DFT results

| formula | symmetry | theory | remark | result |
|---|---|---|---|---|
| Ti<sub>3</sub>NbCo | C2/m | r2SCAN | - | mean spins by Hirshfeld partitioning (Co) 1.21 μB |
| La<sub>2</sub>CoAg | Amm2 | r2SCAN | - | mean spins by Hirshfeld partitioning (Co) 1.43 μB |
| Cr<sub>2</sub>NiRh<sub>6</sub> | Fmmm | r2SCAN | - | mean spins by Hirshfeld partitioning (Cr) 2.47 μB |
| ScCoRh2C | P4/mmm | r2SCAN | - | mean spins by Hirshfeld partitioning (Co) 0.92 μB |
| Sc<sub>2</sub>CoZn | Cmcm | r2SCAN | - | mean spins by Hirshfeld partitioning (Co) 1.33 μB |
| ScZr<sub>2</sub>Fe | Immm | r2SCAN | - | mean spins by Hirshfeld partitioning (Fe) 1.34 μB |
| ordered Hf<sub>0.5</sub>Zr<sub>0.5</sub>Fe | P4/mmm | r2SCAN | - | mean spins by Hirshfeld partitioning (Fe) 1.17 μB |
| Sc<sub>2</sub>HfCo | Cmcm | r2SCAN | - | mean spins by Hirshfeld partitioning (Co) 0.50 μB |
| Ti<sub>4</sub>MnRu<sub>3</sub> | P4/mmm | r2SCAN | - | mean spins by Hirshfeld partitioning (Mn) 2.41 μB |
| Nb<sub>6</sub>WFe | I4/mmm | r2SCAN | - | mean spins by Hirshfeld partitioning (Fe) 2.14 μB |
| VMoPt<sub>2</sub> | P4/mmm | r2SCAN | - | mean spins by Hirshfeld partitioning (V) 1.12 μB |
| Zr<sub>3</sub>FeZn<sub>2</sub> | Cmmm | r2SCAN | - | mean spins by Hirshfeld partitioning (Fe) 1.72 μB |
| Ti2FeIn | P4/mmm | r2SCAN | With all its spins parallel, the crystal lies 20 meV per spin above this order in r2SCAN, which is far more than in the model. So its spins don't follow the model, and none of these values can be relied on | mean spins by Hirshfeld partitioning (Fe) 1.95 μB |
| NbCoRuZn | F-43m | r2SCAN | The state that began with all its spins parallel has moments of quite other sizes, and lies 22 meV per spin above this order in r2SCAN, which is far less than in the model. So its spins don't follow the model, and none of these values can be relied on | mean spins by Hirshfeld partitioning (Co) 0.95 μB |
| CrRh5Cu2 | I4/mmm | r2SCAN | - | mean spins by Hirshfeld partitioning (Cr) 2.52 μB |
| SrY<sub>12</sub>Co<sub>6</sub> | Im-3 | r2SCAN | - | mean spins by Hirshfeld partitioning (Co) 0.79 μB |
| BaSrNiO<sub>4</sub> | I4mm | r2SCAN | - | mean spins by Hirshfeld partitioning (Ni) 0.63 μB |